Task: estimate the DFT (r2SCAN) result for γ-Mg<sub>2</sub>GeO<sub>4</sub>.
Answer: conduction-band density of states effective mass 0.35 m_0, lightest principal electron mass 0.36 m_0, effective electron mass m<sub>n</sub>* in the direction of largest mass 0.36 m_0, vertical energy gap from the conduction band edge to the next band up 1.49 eV, density of states effective mass of holes m<sub>dh</sub> 8.11 m_0 and effective hole mass m<sub>h</sub>* along the direction of smallest mass 2.53 m_0

Task: estimate the r²SCAN+rVV10 result for Li<sub>4</sub>CuCl<sub>3</sub> (Pm-3m, #221).
Answer: conduction-band density of states effective mass 2.47 m_0, lightest principal electron mass 0.49 m_0, effective electron mass m<sub>n</sub>* in the direction of largest mass 0.49 m_0, vertical energy gap from the conduction band edge to the next band up 1.44 eV, density of states effective mass of holes m<sub>dh</sub> 2.24 m_0 and effective hole mass m<sub>h</sub>* along the direction of smallest mass 0.99 m_0

Q: What does DFT (r2SCAN) give for SrPb2S3 (P-3m1)?
A: The conduction-band density of states effective mass is 0.31 m_0, the lightest principal electron mass is 0.23 m_0, the effective electron mass m<sub>n</sub>* in the direction of largest mass is 0.71 m_0, the vertical energy gap from the conduction band edge to the next band up is 1.45 eV, the density of states effective mass of holes m<sub>dh</sub> is 0.34 m_0 and the effective hole mass m<sub>h</sub>* along the direction of smallest mass is 0.31 m_0.

Task: estimate the r²SCAN+rVV10 result for needle-like SrHfSe3 (Pnma).
Answer: conduction-band density of states effective mass 0.65 m_0, lightest principal electron mass 0.25 m_0, effective electron mass m<sub>n</sub>* in the direction of largest mass 1.44 m_0, vertical energy gap from the conduction band edge to the next band up 0.27 eV, density of states effective mass of holes m<sub>dh</sub> 0.49 m_0 and effective hole mass m<sub>h</sub>* along the direction of smallest mass 0.27 m_0

Q: What does r²SCAN+rVV10 give for Cu<sub>4</sub>ZrTe<sub>4</sub> (P-43m, #215)?
A: The conduction-band density of states effective mass is 2.96 m_0, the lightest principal electron mass is 1.01 m_0, the effective electron mass m<sub>n</sub>* in the direction of largest mass is 1.01 m_0, the vertical energy gap from the conduction band edge to the next band up is 0.27 eV, the density of states effective mass of holes m<sub>dh</sub> is 5.88 m_0 and the effective hole mass m<sub>h</sub>* along the direction of smallest mass is 1.21 m_0.

Q: What does DFT (r2SCAN) give for beta-BaCu<sub>2</sub>S<sub>2</sub>?
A: The conduction-band density of states effective mass is 0.48 m_0, the lightest principal electron mass is 0.23 m_0, the effective electron mass m<sub>n</sub>* in the direction of largest mass is 2.89 m_0, the vertical energy gap from the conduction band edge to the next band up is 1.22 eV, the density of states effective mass of holes m<sub>dh</sub> is 3.92 m_0 and the effective hole mass m<sub>h</sub>* along the direction of smallest mass is 1.19 m_0.

Task: estimate the DFT (r2SCAN) result for rocksaline MgWN<sub>2</sub>.
Answer: conduction-band density of states effective mass 2.94 m_0, lightest principal electron mass 0.35 m_0, effective electron mass m<sub>n</sub>* in the direction of largest mass 25.63 m_0, vertical energy gap from the conduction band edge to the next band up 0.00 eV, density of states effective mass of holes m<sub>dh</sub> 0.44 m_0 and effective hole mass m<sub>h</sub>* along the direction of smallest mass 0.30 m_0

Q: What does r²SCAN+D4 give for AgCuWSe<sub>4</sub> (I222, #23)?
A: The conduction-band density of states effective mass is 2.46 m_0, the smallest splitting between the lowest and next conduction bands near the conduction band minimum is 0.09 eV, the lightest principal electron mass is 1.48 m_0, the effective electron mass m<sub>n</sub>* in the direction of largest mass is 6.43 m_0, the vertical energy gap from the conduction band edge to the next band up is 0.09 eV and the density of states effective mass of holes m<sub>dh</sub> is 3.20 m_0.

Task: estimate the r²SCAN+rVV10 result for GeIrSe (P2<sub>1</sub>/c, #14).
Answer: conduction-band density of states effective mass 1.24 m_0, lightest principal electron mass 0.78 m_0, effective electron mass m<sub>n</sub>* in the direction of largest mass 1.80 m_0, vertical energy gap from the conduction band edge to the next band up 0.88 eV, density of states effective mass of holes m<sub>dh</sub> 1.12 m_0 and effective hole mass m<sub>h</sub>* along the direction of smallest mass 0.44 m_0

Q: What does DFT (r2SCAN) give for CaGa<sub>2</sub>Se<sub>2</sub>Br<sub>2</sub> (P3m1, #156)?
A: The conduction-band density of states effective mass is 0.27 m_0, the lightest principal electron mass is 0.17 m_0, the effective electron mass m<sub>n</sub>* in the direction of largest mass is 0.92 m_0, the vertical energy gap from the conduction band edge to the next band up is 1.09 eV, the density of states effective mass of holes m<sub>dh</sub> is 3.61 m_0 and the effective hole mass m<sub>h</sub>* along the direction of smallest mass is 1.26 m_0.

Q: What does DFT (r2SCAN) give for MgZnC (F-43m, #216)?
A: The conduction-band density of states effective mass is 0.107 m_0, the lightest principal electron mass is 0.114 m_0, the effective electron mass m<sub>n</sub>* in the direction of largest mass is 0.114 m_0, the vertical energy gap from the conduction band edge to the next band up is 4.92 eV, the density of states effective mass of holes m<sub>dh</sub> is 2.082 m_0 and the effective hole mass m<sub>h</sub>* along the direction of smallest mass is 0.56 m_0.

Task: estimate the r²SCAN+rVV10 result for InGa2Se3 (C2/c).
Answer: conduction-band density of states effective mass 0.14 m_0, lightest principal electron mass 0.14 m_0, effective electron mass m<sub>n</sub>* in the direction of largest mass 0.15 m_0, vertical energy gap from the conduction band edge to the next band up 0.51 eV, density of states effective mass of holes m<sub>dh</sub> 0.73 m_0 and effective hole mass m<sub>h</sub>* along the direction of smallest mass 0.14 m_0

Q: What does DFT (r2SCAN) give for Na2MgSnS4 (P2/m)?
A: The conduction-band density of states effective mass is 0.44 m_0, the lightest principal electron mass is 0.28 m_0, the effective electron mass m<sub>n</sub>* in the direction of largest mass is 0.64 m_0, the vertical energy gap from the conduction band edge to the next band up is 3.47 eV, the density of states effective mass of holes m<sub>dh</sub> is 3.45 m_0 and the effective hole mass m<sub>h</sub>* along the direction of smallest mass is 0.44 m_0.

Q: What does r²SCAN+rVV10 give for HgZnGeSe<sub>4</sub> (I-4, #82)?
A: The conduction-band density of states effective mass is 0.13 m_0, the lightest principal electron mass is 0.12 m_0, the effective electron mass m<sub>n</sub>* in the direction of largest mass is 0.19 m_0, the vertical energy gap from the conduction band edge to the next band up is 2.08 eV, the density of states effective mass of holes m<sub>dh</sub> is 1.32 m_0 and the effective hole mass m<sub>h</sub>* along the direction of smallest mass is 0.60 m_0.

Q: What does r²SCAN+rVV10 give for double perovskite Cs₂NaBiBr₆?
A: The conduction-band density of states effective mass is 1.22 m_0, the lightest principal electron mass is 0.47 m_0, the effective electron mass m<sub>n</sub>* in the direction of largest mass is 0.47 m_0, the vertical energy gap from the conduction band edge to the next band up is 1.19 eV, the density of states effective mass of holes m<sub>dh</sub> is 7.50 m_0 and the effective hole mass m<sub>h</sub>* along the direction of smallest mass is 2.35 m_0.

Task: estimate the r²SCAN+D4 result for ScOI (Pmmn).
Answer: conduction-band density of states effective mass 2.74 m_0, smallest splitting between the lowest and next conduction bands near the conduction band minimum 0.66 eV, lightest principal electron mass 0.74 m_0, vertical energy gap from the conduction band edge to the next band up 0.73 eV, density of states effective mass of holes m<sub>dh</sub> 3.75 m_0 and minimum VB1–VB2 splitting over states near the VBM 0.00 eV

Task: estimate the r²SCAN+rVV10 result for InGa<sub>3</sub>Se<sub>4</sub> (R3m, #160).
Answer: conduction-band density of states effective mass 0.14 m_0, lightest principal electron mass 0.15 m_0, effective electron mass m<sub>n</sub>* in the direction of largest mass 0.15 m_0, vertical energy gap from the conduction band edge to the next band up 0.34 eV, density of states effective mass of holes m<sub>dh</sub> 0.68 m_0 and effective hole mass m<sub>h</sub>* along the direction of smallest mass 0.14 m_0

Q: What does DFT (r2SCAN) give for Rb<sub>2</sub>Ca(TeO<sub>3</sub>)<sub>2</sub> (R-3m, #166)?
A: The conduction-band density of states effective mass is 7.00 m_0, the lightest principal electron mass is 1.45 m_0, the effective electron mass m<sub>n</sub>* in the direction of largest mass is 13.23 m_0, the vertical energy gap from the conduction band edge to the next band up is 1.06 eV, the density of states effective mass of holes m<sub>dh</sub> is 11.62 m_0 and the effective hole mass m<sub>h</sub>* along the direction of smallest mass is 3.63 m_0.

Q: What does r²SCAN+rVV10 give for NbO2Br (Pnma)?
A: The conduction-band density of states effective mass is 1.07 m_0, the lightest principal electron mass is 0.42 m_0, the effective electron mass m<sub>n</sub>* in the direction of largest mass is 8.91 m_0, the vertical energy gap from the conduction band edge to the next band up is 0.05 eV, the density of states effective mass of holes m<sub>dh</sub> is 3.52 m_0 and the effective hole mass m<sub>h</sub>* along the direction of smallest mass is 1.04 m_0.

Task: estimate the r²SCAN+D4 result for HgCdSbBr (Pmma).
Answer: conduction-band density of states effective mass 0.29 m_0, smallest splitting between the lowest and next conduction bands near the conduction band minimum 0.59 eV, lightest principal electron mass 0.11 m_0, effective electron mass m<sub>n</sub>* in the direction of largest mass 1.07 m_0, vertical energy gap from the conduction band edge to the next band up 0.77 eV and density of states effective mass of holes m<sub>dh</sub> 0.78 m_0

Task: estimate the DFT (r2SCAN) result for HgAl2O4 (Fd-3m).
Answer: conduction-band density of states effective mass 0.26 m_0, lightest principal electron mass 0.27 m_0, effective electron mass m<sub>n</sub>* in the direction of largest mass 0.27 m_0, vertical energy gap from the conduction band edge to the next band up 3.00 eV, density of states effective mass of holes m<sub>dh</sub> 5.45 m_0 and effective hole mass m<sub>h</sub>* along the direction of smallest mass 1.16 m_0

Q: What does r²SCAN+rVV10 give for RbBeAs (P6<sub>3</sub>/mmc, #194)?
A: The conduction-band density of states effective mass is 0.923 m_0, the lightest principal electron mass is 0.344 m_0, the effective electron mass m<sub>n</sub>* in the direction of largest mass is 0.513 m_0, the vertical energy gap from the conduction band edge to the next band up is 1.31 eV, the density of states effective mass of holes m<sub>dh</sub> is 1.559 m_0 and the effective hole mass m<sub>h</sub>* along the direction of smallest mass is 0.362 m_0.

Q: What does r²SCAN+rVV10 give for CsHgScI<sub>6</sub> (F-43m, #216)?
A: The conduction-band density of states effective mass is 0.16 m_0, the lightest principal electron mass is 0.17 m_0, the effective electron mass m<sub>n</sub>* in the direction of largest mass is 0.17 m_0, the vertical energy gap from the conduction band edge to the next band up is 1.89 eV, the density of states effective mass of holes m<sub>dh</sub> is 5.25 m_0 and the effective hole mass m<sub>h</sub>* along the direction of smallest mass is 1.21 m_0.

Task: estimate the r²SCAN+D4 result for 1T-PtS2 (P-3m1).
Answer: conduction-band density of states effective mass 1.22 m_0, smallest splitting between the lowest and next conduction bands near the conduction band minimum 0.90 eV, lightest principal electron mass 0.35 m_0, effective electron mass m<sub>n</sub>* in the direction of largest mass 0.39 m_0, vertical energy gap from the conduction band edge to the next band up 1.04 eV and density of states effective mass of holes m<sub>dh</sub> 3.11 m_0